First-principles data

ordered TaInOBr0.5Cl3.5 (P1, #1) / r2SCAN+rVV10 / ΔHf -1.8 eV atom⁻¹
AuPSe2 (Pm, #6) / rev-vdW-DF2 / ΔHf 0.0 eV atom⁻¹
LiAgGa2Se4 (I-4, #82) / DFT-HSE06 / ΔHf -0.8 eV atom⁻¹
C14H10Sb4 (P-1) / r2SCAN+D4 (remark: doubtful: it includes the strain energy of another functional's geometry) / ΔHf 0.2 eV atom⁻¹
V2CrC2 (Cmc21) / DFT-PBEsol / ΔHf -0.4 eV atom⁻¹
Ta3V2CN4 (P3m1) / BEEF-vdW / ΔHf -0.9 eV atom⁻¹
NiWSe4 (P2/c) / DFT-PBEsol / ΔHf -0.2 eV atom⁻¹
Be2SnPbPAs3 (P1) / DFT-HSE06 / ΔHf -0.2 eV atom⁻¹
Fe2Pt2Pd5 (C2/m, #12), ferromagnetic / OFR2 (remark: doubtful: it includes the strain energy of another functional's geometry) / ΔHf -0.1 eV atom⁻¹
RbLiZnTe2 (I-4m2, #119) / DFT-HSE06 (remark: doubtful: it includes the strain energy of another functional's geometry) / ΔHf -1.0 eV atom⁻¹
Cs2HfCl4Br2 (C2/m) / DFT-r2SCAN / ΔHf -2.2 eV atom⁻¹
ordered Zn0.5Hg0.5S (P2_1/m, #11) / DFT (LDA) (remark: doubtful: it includes the strain energy of another functional's geometry) / ΔHf -0.4 eV atom⁻¹
Cs2KRuC6N6 (Fm-3m, #225) / SevenNet-0 (machine-learned potential) / ΔHf -0.3 eV atom⁻¹
AlB2N2Sb (P3m1, #156) / RPA@r2SCAN / ΔHf 0.0 eV atom⁻¹
Ti3MoCo2Si3 (Amm2, #38) / r2SCAN+rVV10 (remark: doubtful: it includes the strain energy of another functional's geometry) / ΔHf -0.7 eV atom⁻¹
ordered TiSi0.5Ge0.5 (C2/m, #12) / WC (remark: doubtful: it includes the strain energy of another functional's geometry) / ΔHf -0.6 eV atom⁻¹
SrTe3 (P-42_1m, #113) / SevenNet-0 (machine-learned potential) (remark: doubtful) / ΔHf -0.9 eV atom⁻¹
Ag2HgGeS2Se2 (Fmm2, #42) / SevenNet-0 (machine-learned potential) / ΔHf -0.2 eV atom⁻¹
Nb4CdC2As (P-6m2, #187) / DFT-r2SCAN / ΔHf -0.6 eV atom⁻¹
Ta5WCo6 (Immm, #71) / DFT-HSE06 (remark: doubtful: a missing or small moment may come from starting with too little spin, or none) / ΔHf 0.2 eV atom⁻¹
KPtH3 (P63/mmc) / RPA@r2SCAN (remark: doubtful: it includes the strain energy of another functional's geometry) / ΔHf -0.1 eV atom⁻¹
FeTi2Ga2 (P4/mbm, #127) / DFT-PBEsol / ΔHf -0.4 eV atom⁻¹
YSiO (R-3m, #166) / SevenNet-0 (machine-learned potential) / ΔHf -2.2 eV atom⁻¹
InAl2N2As (P3m1) / DFT-r2SCAN / ΔHf -0.5 eV atom⁻¹
Nb3SnGe5 (C2, #5) / DFT-PBEsol / ΔHf -0.4 eV atom⁻¹
W3VS3Se5 (P3m1, #156) / GAM (remark: doubtful: it includes the strain energy of another functional's geometry) / ΔHf -0.2 eV atom⁻¹
Hf2SnS2Se4 (P3m1, #156) / rev-vdW-DF2 / ΔHf -1.1 eV atom⁻¹
GdCN2F (Cmcm) / SevenNet-0 (machine-learned potential) / ΔHf -1.7 eV atom⁻¹
Y2LuHf3Ir6 (Immm, #71) / optB88-vdW (remark: doubtful: it includes the strain energy of another functional's geometry) / ΔHf -0.9 eV atom⁻¹
Ni3Si (Fm-3m, #225) / DFT (LDA) (remark: doubtful: it includes the strain energy of another functional's geometry) / ΔHf -0.4 eV atom⁻¹ [measured: Ni3Si (Pm-3m): formation enthalpy -149 kJ/mol (298 K)]
Tl2AsBi (I-42d) / SevenNet-0 (machine-learned potential) / ΔHf 0.2 eV atom⁻¹
W4Ag (I4/m, #87) / DFT-HSE06 / ΔHf 0.6 eV atom⁻¹